Calculated properties

AlSb, +3% (110) biaxial strain, out-of-plane dimension fixed by PBE+D3 → theoretical smallest direct gap 0.845 eV [measured: unstrained AlSb (F-43m): smallest direct gap = 2.27 eV (300 K)]